Relaxed structures from a DFT study of these cases:
- an O vacancy with 2 N in place of 2 O beside it near the interface of amorphous SiO2 on amorphous InGaZnO4
- an O vacancy near the interface of amorphous SiO2 on amorphous InGaZnO4

They can include metastable forms and reference structures, such as a clean host or a free molecule. Learned potentials proposed many of the starting structures, and made any amorphous part.

A periodic cell (Ga20In20N2O147Si35Zn20, charge +1, net moment 1 μB), relaxed in r2SCAN:
244
Lattice="11 0 0 0 11 0 0 0 26.3236" pbc="T T T"
Si 9.261 10.094 0.109
O 7.567 9.976 0.202
O 4.631 10.29 0.322
O 9.71 0.551 0.5
O 6.696 1.903 0.488
O 1.531 7.5 0.538
O 4.608 3.748 0.588
Zn 0.449 5.814 0.589
Zn 8.8 2.156 0.724
O 2.068 2.59 0.715
Ga 6.266 0.168 0.791
O 1.905 10.453 0.781
In 5.418 5.786 0.907
O 9.553 6.01 1.08
O 9.96 9.027 1.145
O 6.727 7.408 1.175
Zn 2.95 3.977 1.935
Ga 0.816 8.828 1.885
In 1.736 1.095 2.139
In 8.682 7.565 2.064
O 9.013 3.248 2.276
O 1.043 4.849 2.26
Zn 4.491 9.52 2.484
O 6.081 10.921 2.578
O 4.301 5.489 2.662
O 2.486 8.556 2.843
Ga 10.623 3.777 2.93
O 3.406 0.027 3.142
O 0.621 10.403 3.146
O 6.034 3.052 3.173
O 10.769 7.608 3.173
O 3.117 2.609 3.314
O 0.452 2.195 3.425
Zn 3.526 7.078 3.588
In 4.921 1.386 3.748
Zn 7.852 2.638 3.664
Ga 5.582 4.696 3.814
O 8.102 8.677 3.815
O 7.094 5.798 3.976
Zn 0.721 6.068 3.951
O 4.997 8.327 3.968
Ga 2.187 9.995 4.132
Zn 7.237 10.418 4.12
O 8.48 0.899 4.408
O 10.212 4.763 4.51
In 10.636 0.699 4.66
Zn 6.643 7.563 4.676
O 2.379 6.316 4.938
In 9.907 8.36 4.95
Ga 2.493 2.366 5.042
O 5.657 10.993 5.3
O 1.876 0.653 5.355
O 4.858 4.91 5.487
O 7.337 3.277 5.628
In 8.276 5.213 5.638
O 4.334 2.251 5.685
O 2.691 9.138 5.681
Zn 4.774 9.227 5.811
O 10.793 9.96 5.838
O 1.805 3.767 5.983
Zn 10.868 3.841 6.204
Ga 3.132 5.054 6.222
O 0.217 7.163 6.195
O 10.291 1.985 6.296
O 8.601 7.27 6.274
In 8.138 1.435 6.506
Ga 1.954 7.649 6.502
O 6.092 7.945 6.622
Ga 5.606 3.601 6.715
Ga 4.694 0.846 6.904
O 8.188 10.361 7.019
O 9.568 4.927 7.327
In 2.042 10.627 7.287
O 3.171 6.524 7.39
O 6.155 1.775 7.577
O 6.7 4.99 7.591
Ga 7.588 8.667 7.581
O 4.298 10.155 7.553
Ga 10.112 6.798 7.664
Zn 10.034 10.023 7.66
O 4.004 4.076 7.767
Zn 5.279 6.547 7.772
O 3.068 1.365 7.964
O 1.735 8.697 8.229
Zn 10.613 1.851 8.345
O 8.712 2.33 8.362
O 0.387 0.095 8.516
O 9.342 8.327 8.529
Ga 2.766 3.022 8.642
Ga 8.056 4.06 8.572
O 0.894 3.298 8.837
O 0.506 6.216 8.828
O 4.553 7.591 9.349
O 6.865 9.008 9.296
Ga 6.59 1.381 9.365
In 2.407 6.992 9.432
Ga 10.963 4.687 9.648
In 4.81 9.659 9.59
O 6.798 3.209 9.834
O 9.101 4.854 9.902
Zn 1.03 9.609 9.974
O 5.063 0.643 10.099
O 7.831 0.534 10.428
O 3.394 3.093 10.461
In 8.508 9.403 10.558
Zn 5.247 3.948 10.788
O 2.855 10.132 10.784
O 3.549 5.791 10.864
O 6.317 5.697 11.048
O 10.453 10.142 10.954
Ga 4.998 6.929 11.057
O 1.454 7.928 11.136
In 3.301 1.109 11.214
Ga 8.137 5.639 11.342
O 10.036 2.203 11.426
O 0.603 4.91 11.384
In 7.982 2.332 11.518
Zn 2.473 4.422 11.658
O 9.044 7.171 11.668
O 4.827 8.56 11.939
Ga 10.835 0.638 11.957
O 5.965 2.638 12.205
O 1.456 1.478 12.278
In 0.18 6.884 12.425
Zn 10.385 3.791 12.476
O 8.342 4.184 12.464
O 7.611 9.432 12.472
In 2.736 8.836 12.696
O 3.855 1.478 13.251
Ga 5.756 9.5 13.332
O 6.15 0.341 13.514
Si 5.422 1.816 13.514
Zn 8.36 7.851 13.517
O 2.819 4.308 13.576
O 2.23 6.88 13.56
O 10.083 10.936 13.555
Zn 8.11 10.995 13.559
O 10.399 5.446 13.732
O 10.253 8.231 13.773
O 1.368 9.828 13.867
O 8.45 1.878 13.988
In 2.109 2.303 14.12
O 4.741 6.274 14.116
O 7.313 6.044 14.239
Si 3.169 5.77 14.279
O 4.069 9.521 14.339
Si 10.845 9.65 14.273
In 7.296 3.977 14.378
O 10.969 3.055 14.45
N 6.662 8.407 14.569
O 5.694 2.783 14.761
Si 6.075 6.835 14.918
Si 9.529 2.349 15.116
Si 10.353 4.636 15.096
N 8.964 3.863 15.648
O 10.329 9.74 15.824
O 3.012 5.591 15.867
Si 4.048 9.812 15.95
O 2.187 2.202 16.095
O 10.01 1.288 16.206
O 0.245 5.317 16.213
O 5.411 10.631 16.277
O 2.764 10.652 16.441
O 6.001 6.705 16.534
O 7.947 10.796 16.579
Si 9.566 10.816 16.743
O 4.119 8.451 16.83
Si 2.488 1.077 17.188
O 4.467 3.823 17.217
Si 6.53 0.218 17.272
Si 3.402 5.027 17.326
O 6.324 1.824 17.413
Si 5.03 7.401 17.664
Si 0.515 5.285 17.799
Si 4.995 2.533 18.036
O 1.991 4.648 18.034
O 3.806 1.441 18.07
O 1.267 0.946 18.23
O 4.102 6.198 18.205
O 0.457 6.829 18.294
O 10.005 10.613 18.272
O 10.413 4.415 18.583
O 6.449 10.612 18.769
O 5.834 8.091 18.907
Si 10.963 0.627 19.107
O 10.049 1.931 19.381
O 5.365 3.002 19.538
O 2.476 8.03 19.538
Si 1.042 7.301 19.717
Si 5.832 9.507 19.762
Si 10.268 3.445 19.866
O 4.277 9.79 20.134
O 3.123 4.023 20.532
O 0.086 8.352 20.49
O 0.402 10.973 20.503
O 1.251 5.983 20.617
O 0.627 3.457 20.736
Si 4.695 3.778 20.769
O 9.027 3.954 20.784
Si 3.287 8.694 20.774
O 5.366 5.244 20.935
Si 1.73 4.542 21.142
O 6.58 9.568 21.199
Si 0.62 9.631 21.354
O 4.084 7.542 21.597
O 2.189 9.412 21.719
O 4.88 2.923 22.121
Si 5.04 6.335 22.079
Si 8.748 3.853 22.369
O 6.471 6.932 22.487
O 7.47 2.923 22.652
O 1.86 4.716 22.739
O 10.829 9.748 22.738
Si 6.687 10.231 22.704
O 6.01 0.703 22.787
O 8.929 7.94 22.874
O 8.284 10.485 22.928
Si 6.035 2.287 23.046
O 10.098 3.335 23.081
O 8.485 5.316 23.067
O 4.345 5.543 23.336
Si 7.859 6.807 23.261
Si 9.403 9.421 23.378
Si 2.896 5.053 23.914
O 6.072 9.315 23.876
O 5.682 2.675 24.583
Si 10.548 3.397 24.638
O 0.733 2.312 24.811
O 2.967 3.685 24.792
O 2.376 6.34 24.769
O 7.611 6.885 24.872
O 9.596 9.481 24.974
O 2.843 9.091 25.125
O 3.003 0.927 25.209
O 10.896 4.901 25.207
Si 2.229 2.376 25.435
O 9.141 3.142 25.44
In 8.705 5.239 25.729
In 6.257 8.396 25.669
Si 2.751 7.576 25.751
Si 3.074 10.474 25.976
Si 5.895 3.167 26.107
O 6.818 4.522 26.222
O 4.314 7.301 26.239

A periodic cell (Ga20In20N2O147Si35Zn20), relaxed in r2SCAN:
244
Lattice="11 0 0 0 11 0 0 0 26.3236" pbc="T T T"
Si 9.311 10.07 0.081
O 4.734 10.275 0.106
O 7.617 9.958 0.154
O 9.756 0.536 0.441
O 6.74 1.896 0.463
O 1.556 7.478 0.514
O 4.644 3.74 0.604
Zn 0.47 5.79 0.577
Ga 6.288 0.153 0.713
Zn 8.849 2.132 0.675
O 2.163 2.514 0.728
O 2.064 10.423 0.798
In 5.417 5.786 0.924
O 9.566 6.011 1.018
O 10.009 9.022 1.134
O 6.675 7.444 1.153
In 8.664 7.567 1.927
Ga 0.925 8.755 1.877
Zn 3.013 3.901 1.972
In 1.884 1.026 2.18
O 9.052 3.285 2.193
O 1.096 4.775 2.202
O 6.07 10.826 2.477
Zn 4.61 9.428 2.628
O 4.316 5.45 2.684
O 2.689 8.492 2.815
Ga 10.697 3.68 2.864
O 10.959 7.515 3.086
O 0.722 10.284 3.129
O 6.015 2.933 3.163
O 0.454 2.073 3.303
O 3.512 10.965 3.274
O 3.155 2.556 3.407
Zn 7.869 2.583 3.511
Zn 3.676 7.047 3.722
O 8.202 8.614 3.67
Ga 5.586 4.596 3.8
Zn 7.419 10.353 3.841
In 5.025 1.276 3.947
O 7.05 5.723 3.904
Zn 0.845 5.964 3.898
Ga 2.254 9.889 4.128
O 8.578 0.888 4.218
O 5.138 8.293 4.176
O 10.364 4.627 4.481
In 10.665 0.66 4.632
Zn 6.85 7.507 4.812
In 10.008 8.243 4.802
O 2.442 6.23 4.962
Ga 2.554 2.269 5.142
O 6.159 10.975 5.223
O 1.78 0.602 5.354
In 8.428 5.056 5.393
O 7.346 3.254 5.537
O 4.802 4.704 5.469
O 2.685 9.08 5.688
O 10.607 9.911 5.778
O 4.273 1.996 5.864
O 8.637 7.064 5.891
Zn 5.024 9.43 5.871
O 1.835 3.667 6.114
O 0.257 7.098 6.153
In 7.977 1.311 6.311
O 10.172 1.924 6.277
Zn 10.883 3.732 6.287
Ga 3.146 4.993 6.28
Ga 1.984 7.591 6.518
Ga 5.652 3.574 6.715
O 6.206 8.017 6.781
In 1.994 10.557 7.234
O 9.498 4.869 7.299
O 3.208 6.471 7.422
O 8.13 10.527 7.411
O 6.163 1.891 7.496
Ga 10.067 6.713 7.539
O 4.262 10.219 7.51
Ga 4.508 1.046 7.594
O 6.582 4.984 7.648
Zn 10.011 9.927 7.633
Ga 7.504 8.819 7.824
O 3.981 3.979 7.906
Zn 5.317 6.623 7.872
O 2.751 1.36 8.11
O 1.704 8.668 8.2
Zn 10.431 1.745 8.315
O 8.54 2.308 8.327
O 9.237 8.202 8.319
O 0.326 0.037 8.462
Ga 2.5 3.066 8.642
Ga 7.998 4.106 8.574
O 0.653 3.3 8.795
O 0.455 6.21 8.795
Ga 6.874 1.485 9.224
In 2.358 7.029 9.441
O 4.487 7.67 9.375
O 6.854 9.054 9.54
O 5.08 0.8 9.56
Ga 10.847 4.731 9.671
In 4.788 9.713 9.655
O 6.699 3.283 9.875
O 9.008 4.85 9.946
Zn 4.997 4.242 10.037
Zn 1.099 9.756 10.029
O 3.273 3.136 10.387
O 7.804 0.648 10.538
O 6.293 5.845 10.74
In 8.514 9.638 10.687
O 2.948 10.295 10.73
O 3.562 5.742 10.767
O 10.484 10.321 10.942
Ga 4.954 6.984 11.111
O 1.513 8.042 11.136
In 3.483 1.236 11.221
O 0.545 4.95 11.379
Ga 8.014 5.716 11.357
O 9.806 2.352 11.527
Zn 2.415 4.406 11.642
O 9.109 7.151 11.611
In 7.702 2.446 11.682
Ga 10.791 0.853 11.942
O 4.772 8.626 11.943
O 5.684 2.036 12.127
O 1.438 1.672 12.153
In 0.193 6.905 12.375
Zn 10.209 3.924 12.505
O 7.987 4.324 12.616
O 7.739 9.566 12.566
In 2.772 8.864 12.813
O 3.697 1.108 13.363
Zn 8.509 7.88 13.447
O 2.699 4.271 13.542
O 2.102 6.857 13.523
Ga 5.888 9.164 13.465
O 10.138 0.104 13.563
Si 5.286 1.44 13.597
O 10.354 8.363 13.638
Zn 8.079 0.061 13.652
O 10.274 5.503 13.749
O 6.074 0.021 13.821
O 1.418 9.97 13.87
O 4.579 6.255 13.974
N 6.775 7.632 14.013
O 8.35 1.907 14.062
In 2.056 2.249 14.098
Si 3.061 5.734 14.225
Si 10.877 9.776 14.216
O 10.915 3.084 14.419
O 4.109 9.235 14.514
O 5.536 2.52 14.731
In 7.106 3.817 14.658
Si 5.858 6.681 15.012
Si 9.518 2.369 15.122
Si 10.292 4.661 15.111
N 8.955 3.851 15.697
O 6.409 5.351 15.651
O 2.945 5.593 15.823
O 10.275 9.764 15.75
Si 3.927 9.821 16.035
O 2.1 2.412 16.089
O 9.973 1.287 16.205
O 0.196 5.373 16.208
O 2.748 10.922 16.17
O 5.551 7.55 16.362
O 5.343 10.513 16.437
O 7.903 10.778 16.618
Si 9.528 10.811 16.722
Si 2.448 1.222 17.102
O 4.444 3.856 17.217
O 3.578 8.755 17.222
Si 6.483 0.202 17.317
Si 3.379 5.056 17.276
O 6.283 1.819 17.381
Si 4.701 7.677 17.712
Si 0.513 5.315 17.786
O 3.752 1.501 18.037
Si 4.971 2.561 18.011
O 1.979 4.665 18.015
O 1.241 0.973 18.143
O 4.052 6.259 18.125
O 10.007 10.6 18.24
O 0.508 6.852 18.316
O 10.412 4.45 18.586
O 6.42 10.699 18.86
Si 10.967 0.635 19.047
O 5.606 8.214 18.976
O 10.046 1.934 19.349
O 5.368 3.014 19.517
O 2.516 8.032 19.66
Si 10.264 3.449 19.841
Si 1.076 7.3 19.754
Si 5.752 9.603 19.832
O 4.231 9.919 20.326
O 0.451 10.973 20.428
O 3.108 3.973 20.508
O 0.094 8.348 20.502
O 1.256 5.968 20.645
O 0.618 3.441 20.72
Si 4.688 3.792 20.741
O 9.03 3.951 20.779
O 5.286 5.292 20.9
Si 3.279 8.749 20.898
Si 1.731 4.512 21.131
O 6.585 9.598 21.224
Si 0.598 9.658 21.334
O 4.087 7.602 21.719
O 2.134 9.429 21.812
O 4.917 2.963 22.105
Si 5.028 6.348 22.092
Si 8.774 3.85 22.367
O 6.491 6.891 22.463
O 7.498 2.921 22.662
O 1.885 4.655 22.731
O 10.747 9.842 22.669
Si 6.647 10.243 22.731
O 5.986 0.723 22.817
O 8.923 7.951 22.851
Si 6.046 2.311 23.047
O 8.229 10.493 23.031
O 10.134 3.331 23.061
O 8.517 5.315 23.085
O 4.359 5.525 23.345
Si 7.867 6.809 23.255
Si 9.382 9.429 23.377
O 5.996 9.287 23.841
Si 2.907 5.028 23.909
O 5.697 2.713 24.582
Si 10.574 3.389 24.622
O 2.358 6.326 24.728
O 0.751 2.306 24.838
O 2.98 3.676 24.812
O 7.61 6.901 24.863
O 9.668 9.435 24.959
O 3.007 0.902 25.141
O 2.841 9.066 25.079
O 10.917 4.889 25.19
Si 2.259 2.347 25.44
O 9.151 3.134 25.396
In 6.2 8.417 25.647
In 8.716 5.228 25.673
Si 2.759 7.555 25.709
Si 3.144 10.452 25.906
Si 5.929 3.172 26.113
O 6.845 4.531 26.242
O 4.312 7.259 26.192

A periodic cell (Ga20In20N2O147Si35Zn20, charge +2, net moment 2 μB), relaxed in r2SCAN:
244
Lattice="11 0 0 0 11 0 0 0 26.3236" pbc="T T T"
Si 9.252 10.106 0.114
O 7.558 9.983 0.217
O 4.598 10.305 0.359
O 9.707 0.558 0.518
O 6.688 1.911 0.487
O 1.538 7.503 0.536
O 4.601 3.757 0.594
Zn 0.455 5.824 0.579
Zn 8.785 2.16 0.723
O 2.045 2.602 0.717
Ga 6.251 0.176 0.79
O 1.87 10.451 0.779
In 5.415 5.792 0.904
O 9.564 5.999 1.105
O 9.958 9.033 1.14
O 6.748 7.395 1.172
Zn 2.944 3.995 1.916
Ga 0.808 8.863 1.856
In 1.707 1.113 2.131
In 8.694 7.569 2.07
O 9.025 3.237 2.286
O 1.039 4.87 2.267
Zn 4.45 9.559 2.447
O 6.062 10.954 2.58
O 4.289 5.516 2.657
O 2.441 8.584 2.846
Ga 10.617 3.806 2.938
O 3.372 0.057 3.139
O 0.591 10.446 3.142
O 6.026 3.081 3.179
O 10.745 7.636 3.18
O 3.118 2.643 3.301
O 0.484 2.247 3.48
Zn 3.491 7.101 3.557
In 4.896 1.417 3.735
Zn 7.839 2.666 3.664
Ga 5.563 4.723 3.809
O 8.086 8.696 3.82
Zn 0.706 6.098 3.928
O 4.954 8.364 3.926
O 7.079 5.825 3.98
Ga 2.156 10.024 4.13
Zn 7.221 10.446 4.104
O 8.463 0.925 4.412
O 10.184 4.802 4.518
Zn 6.591 7.597 4.609
In 10.614 0.727 4.655
O 2.357 6.34 4.93
Ga 2.435 2.396 5
In 9.89 8.387 4.951
O 5.627 0.018 5.286
O 1.861 0.675 5.366
O 4.84 4.944 5.484
O 7.324 3.312 5.636
In 8.249 5.262 5.649
O 4.293 2.281 5.68
O 2.666 9.161 5.676
Zn 4.743 9.251 5.775
O 10.781 9.988 5.834
O 1.781 3.782 5.996
Zn 10.841 3.88 6.193
Ga 3.108 5.07 6.203
O 0.196 7.193 6.208
O 10.271 2.018 6.295
O 8.592 7.321 6.331
In 8.122 1.468 6.502
Ga 1.937 7.667 6.485
O 6.062 7.966 6.57
Ga 5.58 3.619 6.694
Ga 4.664 0.861 6.865
O 8.169 10.393 7.011
In 2.022 10.647 7.286
O 9.543 4.972 7.353
O 3.142 6.536 7.381
O 6.128 1.789 7.546
Ga 7.564 8.685 7.529
O 4.278 10.172 7.535
O 6.68 5.025 7.576
Zn 10.015 10.069 7.639
Zn 5.258 6.566 7.719
Ga 10.099 6.854 7.682
O 3.991 4.102 7.759
O 3.064 1.367 8.01
O 1.731 8.711 8.235
Zn 10.605 1.878 8.317
O 8.701 2.379 8.363
O 0.368 0.118 8.524
Ga 8.04 4.107 8.539
Ga 2.748 3.047 8.613
O 9.346 8.393 8.562
O 0.881 3.32 8.839
O 0.469 6.255 8.862
O 6.841 9.022 9.245
Ga 6.522 1.388 9.318
O 4.556 7.575 9.331
In 2.409 6.99 9.418
Ga 10.937 4.704 9.635
In 4.791 9.649 9.55
O 6.729 3.226 9.794
O 9.072 4.791 9.954
Zn 1.012 9.59 9.957
O 5.066 0.62 10.124
O 7.83 0.579 10.33
O 3.387 3.096 10.447
In 8.509 9.499 10.441
Zn 5.213 3.965 10.788
O 2.84 10.117 10.765
O 3.567 5.769 10.852
Ga 5.011 6.917 11.031
O 10.468 10.137 10.988
In 3.255 1.101 11.12
O 6.326 5.68 11.118
O 1.481 7.919 11.138
In 8.005 2.406 11.344
O 0.598 4.905 11.376
Ga 8.14 5.605 11.411
O 10.03 2.164 11.471
Zn 2.464 4.414 11.642
O 9.082 7.099 11.749
O 4.84 8.549 11.909
Ga 10.879 0.624 11.971
O 1.463 1.528 12.271
O 6.04 2.647 12.263
In 0.206 6.872 12.414
O 7.673 9.491 12.371
Zn 10.41 3.768 12.453
O 8.377 4.126 12.51
In 2.759 8.838 12.688
O 3.877 1.373 13.156
Ga 5.806 9.445 13.283
Zn 8.156 0.047 13.428
O 6.202 0.278 13.485
Si 5.423 1.719 13.474
Zn 8.447 7.955 13.455
O 2.812 4.287 13.566
O 2.229 6.87 13.559
O 10.114 10.997 13.614
O 10.451 5.403 13.744
O 10.324 8.268 13.758
O 1.406 9.896 13.845
O 8.45 1.874 14.134
In 2.213 2.255 14.105
O 4.732 6.238 14.118
In 7.188 3.789 14.322
Si 3.162 5.751 14.275
O 4.14 9.47 14.328
Si 10.896 9.682 14.29
O 7.28 5.791 14.394
N 6.739 8.226 14.386
O 10.965 3.017 14.502
O 5.601 2.617 14.789
Si 6.093 6.72 14.92
Si 10.44 4.599 15.091
Si 9.614 2.235 15.191
N 8.979 3.812 15.643
O 10.379 9.735 15.842
O 2.984 5.566 15.862
Si 4.092 9.809 15.933
O 2.158 2.225 16.082
O 10.061 1.254 16.339
O 0.209 5.276 16.273
O 5.481 10.584 16.267
O 2.818 10.706 16.341
O 5.998 6.8 16.531
O 7.994 10.755 16.665
Si 9.607 10.748 16.824
O 4.07 8.485 16.863
Si 2.513 1.085 17.157
O 4.496 3.833 17.196
Si 6.554 0.203 17.3
Si 3.412 5.023 17.322
O 6.357 1.817 17.403
Si 5.008 7.439 17.673
Si 0.528 5.255 17.859
O 3.833 1.449 18.027
Si 5.023 2.538 18.019
O 2.01 4.631 18.044
O 1.31 0.899 18.208
O 4.106 6.204 18.185
O 0.44 6.802 18.327
O 10.081 10.524 18.333
O 10.427 4.343 18.592
O 6.413 10.634 18.803
O 5.816 8.111 18.917
Si 0.039 0.575 19.133
O 10.102 1.866 19.392
O 5.373 3.005 19.523
O 2.466 8.002 19.569
Si 1.027 7.285 19.753
Si 5.807 9.516 19.792
Si 10.295 3.38 19.893
O 4.25 9.78 20.166
O 3.143 4.047 20.527
O 0.081 8.342 20.527
O 0.516 10.95 20.523
O 1.217 5.947 20.626
O 0.659 3.415 20.75
Si 4.71 3.773 20.767
O 9.037 3.884 20.779
Si 3.287 8.658 20.807
O 5.408 5.224 20.949
Si 1.743 4.523 21.157
O 6.564 9.567 21.218
Si 0.645 9.607 21.396
O 4.101 7.502 21.596
O 2.198 9.338 21.787
O 4.874 2.904 22.11
Si 5.066 6.312 22.093
Si 8.746 3.838 22.367
O 6.482 6.937 22.506
O 7.459 2.928 22.666
O 1.876 4.706 22.748
Si 6.682 10.233 22.722
O 6.001 0.701 22.804
O 10.827 9.775 22.755
O 8.94 7.951 22.871
O 8.279 10.493 22.929
O 8.505 5.321 23.019
Si 6.024 2.286 23.053
O 10.095 3.326 23.084
O 4.367 5.519 23.346
Si 7.885 6.803 23.252
Si 9.399 9.432 23.383
Si 2.912 5.046 23.923
O 6.072 9.32 23.897
O 5.662 2.68 24.586
Si 10.543 3.399 24.64
O 0.725 2.311 24.811
O 2.967 3.681 24.804
O 2.394 6.338 24.77
O 7.647 6.873 24.867
O 9.578 9.493 24.98
O 2.841 9.096 25.128
O 2.989 0.928 25.221
O 10.893 4.903 25.208
Si 2.217 2.377 25.438
O 9.135 3.147 25.444
Si 2.76 7.579 25.749
In 6.291 8.379 25.668
In 8.708 5.237 25.754
Si 3.054 10.475 25.982
Si 5.884 3.174 26.106
O 6.811 4.526 26.221
O 4.325 7.314 26.241

A periodic cell (Ga20In20N2O147Si35Zn20), relaxed in r2SCAN:
244
Lattice="11 0 0 0 11 0 0 0 26.3236" pbc="T T T"
Si 9.256 10.093 0.103
O 7.562 9.973 0.202
O 4.631 10.299 0.317
O 9.702 0.553 0.483
O 6.7 1.902 0.489
O 1.532 7.507 0.534
O 4.609 3.742 0.583
Zn 0.449 5.824 0.597
Zn 8.802 2.158 0.736
O 2.072 2.601 0.715
Ga 6.264 0.167 0.797
O 1.903 10.466 0.774
In 5.409 5.78 0.905
O 9.553 6.024 1.082
O 9.956 9.03 1.139
O 6.73 7.395 1.159
Ga 0.809 8.833 1.894
Zn 2.934 3.988 1.951
In 1.729 1.104 2.139
In 8.675 7.571 2.071
O 8.987 3.283 2.264
O 1.031 4.86 2.264
Zn 4.488 9.529 2.499
O 6.076 10.927 2.582
O 4.287 5.493 2.656
O 2.474 8.565 2.845
Ga 10.602 3.794 2.932
O 3.397 0.032 3.138
O 0.614 10.41 3.136
O 6.014 3.064 3.159
O 10.758 7.614 3.172
O 3.088 2.61 3.317
O 0.406 2.192 3.379
Zn 3.515 7.085 3.593
In 4.907 1.396 3.743
Zn 7.836 2.662 3.66
Ga 5.575 4.708 3.816
O 8.089 8.697 3.801
O 7.087 5.809 3.969
Zn 0.703 6.075 3.977
O 4.989 8.327 3.962
Ga 2.172 10.009 4.138
Zn 7.228 10.436 4.148
O 8.466 0.927 4.398
O 10.197 4.773 4.514
In 10.623 0.716 4.653
Zn 6.64 7.574 4.679
O 2.368 6.33 4.939
In 9.891 8.374 4.947
Ga 2.494 2.376 5.064
O 1.864 0.664 5.346
O 5.629 10.995 5.294
O 4.844 4.922 5.482
O 7.321 3.302 5.609
O 4.329 2.263 5.672
In 8.259 5.232 5.655
O 2.681 9.148 5.681
Zn 4.753 9.231 5.823
O 10.798 9.971 5.812
O 1.788 3.791 5.961
Zn 10.856 3.865 6.233
Ga 3.12 5.071 6.228
O 0.205 7.178 6.192
O 8.575 7.295 6.249
O 10.289 2.005 6.281
In 8.14 1.474 6.508
Ga 1.938 7.668 6.52
O 6.073 7.953 6.609
Ga 5.593 3.62 6.717
Ga 4.679 0.856 6.901
O 8.188 10.375 6.944
O 9.562 4.973 7.333
In 2.038 10.641 7.302
O 3.154 6.538 7.394
O 6.139 1.805 7.553
O 6.69 5.012 7.584
Ga 7.574 8.694 7.551
Zn 10.028 10.052 7.63
O 4.282 10.17 7.565
Ga 10.113 6.823 7.677
O 3.987 4.087 7.756
Zn 5.278 6.565 7.795
O 3.049 1.401 7.928
O 1.72 8.707 8.23
O 8.717 2.407 8.326
Zn 10.598 1.879 8.361
O 0.368 0.123 8.49
O 9.335 8.363 8.496
Ga 8.024 4.101 8.617
Ga 2.754 3.04 8.658
O 0.88 3.333 8.822
O 0.496 6.234 8.842
O 6.853 9.05 9.246
Ga 6.518 1.423 9.351
O 4.558 7.575 9.359
In 2.408 6.994 9.454
In 4.801 9.649 9.628
Ga 10.934 4.708 9.665
O 6.757 3.23 9.836
O 9.076 4.872 9.939
Zn 1.029 9.601 9.994
O 5.021 0.656 10.077
O 7.836 0.595 10.296
O 3.38 3.094 10.465
In 8.499 9.502 10.497
O 2.837 10.14 10.765
Zn 5.233 3.954 10.857
O 3.545 5.782 10.873
O 10.46 10.174 10.931
O 6.31 5.686 11.076
Ga 4.994 6.921 11.095
O 1.458 7.923 11.147
In 3.277 1.107 11.226
O 10.008 2.183 11.424
O 0.588 4.897 11.393
In 7.95 2.302 11.523
Ga 8.117 5.61 11.463
Zn 2.455 4.422 11.674
O 9.048 7.13 11.718
O 4.82 8.592 11.885
Ga 10.838 0.643 11.974
O 5.934 2.59 12.218
O 1.442 1.522 12.269
In 0.164 6.873 12.443
O 7.66 9.561 12.361
Zn 10.36 3.769 12.486
O 8.327 4.109 12.507
In 2.756 8.82 12.724
O 3.826 1.433 13.255
Ga 5.823 9.414 13.347
O 6.132 0.292 13.51
Si 5.398 1.746 13.525
Zn 8.343 7.944 13.484
O 2.838 4.309 13.579
O 2.207 6.87 13.566
Zn 8.109 10.98 13.584
O 10.112 10.958 13.58
O 10.395 5.414 13.746
O 10.277 8.255 13.748
O 1.394 9.857 13.859
O 8.445 1.838 14.068
In 2.116 2.313 14.13
O 4.728 6.331 14.07
Si 3.195 5.785 14.271
O 7.26 5.845 14.289
O 4.09 9.49 14.337
Si 10.872 9.658 14.27
O 10.979 3.027 14.451
In 7.267 3.863 14.51
N 6.739 8.347 14.506
O 5.645 2.676 14.799
Si 6.136 6.841 14.868
Si 10.349 4.61 15.111
Si 9.566 2.31 15.154
N 9.003 3.808 15.712
O 10.361 9.715 15.828
O 3.041 5.587 15.863
Si 4.092 9.8 15.939
O 2.193 2.194 16.107
O 10.076 1.253 16.237
O 0.267 5.299 16.208
O 5.421 10.669 16.276
O 2.795 10.64 16.427
O 5.978 6.641 16.502
O 7.981 10.802 16.602
Si 9.599 10.785 16.752
O 4.158 8.47 16.86
Si 2.517 1.055 17.18
O 4.49 3.824 17.231
Si 6.553 0.218 17.268
Si 3.433 5.039 17.323
O 6.36 1.827 17.436
Si 5.075 7.379 17.63
Si 0.537 5.271 17.789
Si 5.015 2.526 18.035
O 2.019 4.659 18.037
O 3.829 1.433 18.068
O 1.308 0.911 18.243
O 4.118 6.208 18.215
O 0.444 6.813 18.295
O 10.042 10.572 18.283
O 10.446 4.391 18.583
O 6.461 10.602 18.766
O 5.88 8.063 18.894
Si 10.996 0.598 19.103
O 10.081 1.904 19.378
O 5.371 2.985 19.548
O 2.464 8.015 19.53
Si 1.033 7.288 19.712
Si 5.851 9.478 19.737
Si 10.293 3.419 19.858
O 4.293 9.756 20.113
O 3.137 4.037 20.545
O 0.085 8.341 20.497
O 0.423 10.962 20.515
O 1.239 5.974 20.623
O 0.644 3.438 20.744
Si 4.705 3.768 20.771
O 9.044 3.921 20.773
Si 3.295 8.671 20.753
O 5.398 5.223 20.948
Si 1.735 4.539 21.143
O 6.585 9.552 21.188
Si 0.636 9.614 21.356
O 4.085 7.514 21.579
O 2.207 9.389 21.714
O 4.879 2.912 22.128
Si 5.05 6.324 22.074
Si 8.754 3.843 22.356
O 6.472 6.936 22.493
O 7.475 2.917 22.65
O 1.859 4.716 22.742
O 10.848 9.732 22.745
Si 6.699 10.22 22.686
O 6.023 0.693 22.776
O 8.938 7.933 22.866
O 8.298 10.477 22.905
Si 6.04 2.276 23.042
O 8.487 5.312 23.036
O 10.099 3.334 23.085
Si 7.868 6.8 23.25
O 4.35 5.54 23.336
Si 9.412 9.413 23.369
Si 2.899 5.06 23.912
O 6.09 9.314 23.87
O 5.69 2.658 24.582
Si 10.549 3.405 24.641
O 0.737 2.322 24.813
O 2.971 3.694 24.793
O 2.377 6.35 24.76
O 7.625 6.877 24.862
O 9.586 9.479 24.967
O 2.845 9.1 25.124
O 3.006 0.937 25.205
O 10.894 4.909 25.209
Si 2.234 2.386 25.438
O 9.145 3.145 25.447
In 8.704 5.238 25.743
Si 2.752 7.584 25.747
In 6.265 8.389 25.66
Si 3.075 10.484 25.975
Si 5.896 3.162 26.104
O 6.813 4.522 26.21
O 4.316 7.302 26.231
